DFT results

[rev-vdW-DF2] Al(Me-amd)Cl2 on the Al/Ni-terminated NiAl(110) surface, Me-amd: N,N'-dimethylacetamidinate: d_Al–N of the adsorbed species = 1.91 Å, maximum Al-Cl bond length within the adsorbate = 2.24 Å
[ωB97M-V/SMD//B3LYP-D4] the aqueous cleavage of the B-O bond of BF2-OSi(OH)3 (a cluster model of borosilicate glass) by H3PO4, 3 further explicit waters, etchant at 1 mol/L, associative path (remark: this method missed its lab check; rough, as its top isn't a saddle): maximum Gibbs energy rise from the reactants or any minimum to a later transition state at 25 °C = 74.9 kJ mol⁻¹, log10(k_Eyring/s⁻¹) per bond at 25 °C with 1 mol/L etchant = -0.3, log_10 of the per-bond second-order Eyring rate constant (M⁻¹ s⁻¹) at 25 °C in the dilute limit = 5.4
[rev-vdW-DF2] (-111) face of bare monoclinic ZrO2, ordered monolayer of the thiol C18H38S (R-SH → RS* + H*, R = octadecyl, H* on a surface anion), 4.51 molecules/nm², 2 per cell (remark: protons moved, so the layer isn't quite the equation's product): number of gauche torsions along the tails, N_g = 0 per cell, average number of molecule–surface bonds = 1 per molecule, mean bond length between adsorbate S and surface Zr = 2.78 Å
[HSE06 on r2SCAN geometries] a-InGaZnO4 at a low density of 4.75 g/cm³, Zn atom (neighbours O at 1.85, 1.89 and 1.90 Å; nearest metal Ga at 2.88 Å; 2.46 Å from the defect) at an O vacancy (charge +2; the missing O was bonded to 1 In, 1 Ga and 1 Zn; nearest metals In at 2.4 Å, Zn at 2.5 Å, Ga at 3.0 Å, Ga at 3.4 Å and Zn at 3.8 Å) (remark: such values missed their lab check; a learned potential made the glass; includes a lasting rearrangement of the glass): C_Q(⁶⁷Zn) = 54.4 MHz, electric field gradient asymmetry parameter = 0.17
[ωB97M-V//PBE0-D3(BJ)] gas-phase reaction Al(CH3)Br2 → Al(CH3)Br + Br (remark: not checked against measurements): Δ_rH(298 K) = 422.5 kJ mol⁻¹
[PBEsol on r2SCAN geometries] BAs in #216, (111) intrinsic stacking fault: fault energy per unit area = 30.5 mJ/m²
[ωB97X-D3(BJ)] gaseous InEt2Cl⁺, doublet, cation of: chlorodiethylindium: vibrational zero-point energy = 3.520 eV
[DLPNO-CCSD(T)/CBS//B3LYP-D4 plus ωB97M-V/SMD solvation] the aqueous cleavage of the Si-C bond of Si(OH)3-C2H5 (a cluster model of a low-k film, as made or after a plasma) by F⁻, 3 further explicit waters, etchant at 1 mol/L, associative path (remark: this method missed its lab check; the change with temperature is unreliable): log10(k_Eyring/s⁻¹) per bond at 80 °C with 1 mol/L etchant = -14.3
[RPBE on rescaled rev-vdW-DF2 geometries] Cu_Nb defect 1.2 Å beneath the Si-terminated (10-12) surface of NbSi2 (remark: the same calculation in rev-vdW-DF2 missed its lab check on pure metals): Cu_Nb defect formation energy with chemical potentials from solid Cu and solid Nb = 1.71 eV, E_segr from a like site at 4.1 Å depth to this site (negative if exothermic) = -1.52 eV
[harmonic transition-state theory on optB88-vdW//rev-vdW-DF2] elementary step SiN* → N* + Si* on the Si-terminated TaSi2(10-12) slab (remark: the same calculation in rev-vdW-DF2 missed its lab check on barriers): 200 °C forward rate constant, log10(k/s⁻¹) = 2.2, 300 °C forward rate constant, log10(k/s⁻¹) = 4.0, 400 °C forward rate constant, log10(k/s⁻¹) = 5.3
[transition-state theory on r2SCAN+rVV10] amorphous SiBCN network in which 8% of the atoms are hydrogen (simulation cell Si28B24N54C8H10), reaction Si-C + H2 → Si-H + H-C of one molecule with one Si-C bond, scission of a representative 1.96 Å bond, with 3 N and 1 C around the attacked silicon and 1 B and 3 Si around the leaving carbon, whose other bonds lie 80°, 108° and 134° from it (remark: not checked against measurements; the glass is a bond-switching model; other bonds change too; this glass's gap and easiest reactions may be those of defects; no tunnelling or back reaction): log₁₀ of the elementary-step rate constant in s⁻¹ once the molecule has reached the bond, at 400 °C = 11.9, common logarithm of the rate per bond in s⁻¹ at sorption equilibrium with 1 bar of gas at 400 °C = -15.4, log₁₀ of the elementary-step rate constant in s⁻¹ once the molecule has reached the bond, at 900 °C = 12.4, common logarithm of the rate per bond in s⁻¹ at sorption equilibrium with 1 bar of gas at 900 °C = -6.2
[HSE06 on r2SCAN geometries] CdTe in #216, Te-site Sb at a perfect (undissociated) screw dislocation, Burgers vector 1/2⟨110⟩, line along ⟨110⟩, core structure: shuffle set, in the middle of a six-membered ring, one defect per 18.5 Å of line (remark: not checked against measurements): most stable charge state at the dislocation core with the Fermi level at mid-gap = 1 e, ground-state charge of the defect in bulk material away from the dislocation, E_F at the middle of the band gap = -1 e, charge transition level ε(+1/-1) at the dislocation core, relative to the bulk VBM = 1.01 eV, (0/-1) transition level above the bulk valence band maximum for the defect in bulk material = 0.34 eV
[scalar-relativistic CCSD(T)] isolated neutral Si–Ti diatomic system, lowest electronic state found, classical scattering, repulsive part of the potential, vs. center-of-mass energy (remark: not checked against measurements; a point of its curve is missing; less sure, as one determinant describes the pair poorly): transport cross-section σ_tr at E = 100 eV = 3.18 Å², transport cross-section σ_tr at E = 300 eV = 1.84 Å², transport cross-section σ_tr at E = 1000 eV = 0.808 Å², transport cross-section σ_tr at E = 3000 eV = 0.359 Å²
[r2SCAN on HSE06 geometries] 4H-SiC, P_Si–C_i pair, 4H polytype, charge +1, spin 1, on the hexagonal site of Si, about Cs symmetry, nucleus: C with 1 C at 1.36 Å, 1 P at 1.70 Å and 1 Si at 1.82 Å, part of the defect, 1.36 Å from the atom with the most spin (remark: in a test radical the isotropic part was over 25% off the all-electron value): ¹³C isotropic hyperfine parameter a_iso = 44.1 MHz, ¹³C anisotropic hyperfine parameter b (A∥ = a + 2b) = 25.8 MHz
[HSE06 on r2SCAN+rVV10 geometries] the 180° domain wall on (10-10) in wurtzite Al0.926Zn0.037Ti0.037N, the zigzag inversion boundary IDB*, one random arrangement of 216 sites (remark: not checked against measurements): domain wall energy per unit area = 227 mJ/m², average Peierls-type barrier for one-step motion of a flat domain wall = 485 mJ/m²
[r2SCAN ΔSCF on r2SCAN+rVV10 geometries] amorphous SiO2 surface at a coverage of 4.1 Si-CH3 groups per nm², N atom (in a molecule with no bond to the surface; bonded to N and C) of intact adsorbed benzotriazole, adsorption density 0.69 nm⁻² (remark: not checked against measurements; one small patch, and a learned potential made the glass): core-level N 1s binding-energy shift (relative to N bonded to N and C in gaseous benzotriazole) = -1.26 eV, initial-state part of the N 1s shift (relative to N bonded to N and C in gaseous benzotriazole) = -0.36 eV, final-state (screening) part of the N 1s shift (relative to N bonded to N and C in gaseous benzotriazole) = -0.90 eV
[RPBE ΔSCF on r2SCAN+rVV10 geometries] pristine Mo(110), O atom (bonded to C, and to 2 Mo of the surface; one of 2 alike) of intact adsorbed W(CO)6, adsorption density 0.89 nm⁻² (remark: its lab check passed, but had no case like this; partly dissociated, with a bond stretched by over 18%): O 1s core-electron binding energy (CEBE) from E_F on a scale anchored to one measured line = 531.18 eV
[rev-vdW-DF2//r2SCAN+rVV10] initially bare Pt(111), after adsorbing 7.5 O per nm², removal of one surface atom as PtO2(g), 0.80 nm² cell (remark: not checked against measurements; a rebuilt layer, which a real surface needn't reach; an upper bound): removal energy at the easiest site found, with any ligands taken from the surface = 4.11 eV
[RPBE//r2SCAN+rVV10] Ru(0001) slab, initially bare, with F surface coverage of 7.9 atoms per square nanometre, reaction F(g) → F(surface), cell area 0.76 nm² (remark: r2SCAN+rVV10 missed its lab check): average reaction energy from zero to this coverage = -3.65 eV
[r2SCAN+rVV10] free-standing α-Al2O3 in the corundum structure (R-3c, (01-12) slab, thickness = 5 cation layers), hkl relative to a 4.8 Å × 4.8 Å × 13.0 Å cell, unpassivated (remark: not checked against measurements): cation interlayer distance d_1,2, counted from the higher-vacuum-level face = 1.874 Å, cation interlayer distance d_2,3, counted from the higher-vacuum-level face = 1.440 Å, cation interlayer distance d_3,4, counted from the higher-vacuum-level face = 2.106 Å, cation interlayer distance d_4,5, counted from the higher-vacuum-level face = 1.282 Å
[HSE06 on r2SCAN geometries] a-In–Ga–Zn–O with cation ratio In:Ga:Zn = 3:2:1, Zn atom (neighbours O at 1.86, 1.93 and 1.95 Å; nearest metal Ga at 2.91 Å; 2.83 Å from the defect) at an O vacancy (charge +2; the missing O was bonded to 2 In and 1 Zn; nearest metals In at 2.3 Å, In at 2.6 Å, Zn at 2.8 Å, Ga at 2.9 Å and Ga at 3.4 Å) (remark: such values missed their lab check; a learned potential made the glass): C_Q(⁶⁷Zn) = 45.9 MHz, electric field gradient asymmetry parameter = 0.49
[optB88-vdW//r2SCAN+rVV10] bare Cu(111) surface, reaction [C3H7Cl2Si]* + HfCp(NMe2)3 → NMe2* + [C3H7Cl2Si]Hf(C5H5)(NMe2)2* (HfCp(NMe2)3 = (cyclopentadienyl)tris(dimethylamido)hafnium) at a full inhibitor layer of trichloro(propyl)silane (bound by Si(nPr)Cl3 → SiC3H7Cl2* + Cl*; 2.0 per nm²), supercell area of 1.48 nm² (remark: not checked against measurements; a product has no bond to the surface, and might desorb; other bonds change too): reaction energy with the products still adsorbed, referenced to the separated reactants = -0.72 eV
[LDA] tetragonal (P42/nmc) HfO2 with Gd on 6.25% of the cation sites and compensating vacancies on 1.56% of the O sites, clamped to the polar phase's (111) plane at +1% biaxial strain, in its own lowest orientation, one quasi-random Hf30Gd2O63 cell (remark: not checked against measurements; the tetragonal cell is distorted, and is tetragonal only on average): shortest lattice parameter of the pseudocubic cell = 5.032 Å, second-longest pseudocubic lattice parameter = 5.053 Å, longest pseudocubic lattice parameter = 5.127 Å
[r2SCAN on HSE06 geometries] wurtzite AlN, Ge_N center, charge 0, spin 1/2, about C1 symmetry, nucleus: Al with 4 N at 1.87 to 1.90 Å, 4.83 Å from the atom with the most spin: spin-up minus spin-down electron count in the atom's Voronoi cell = 0.006 electrons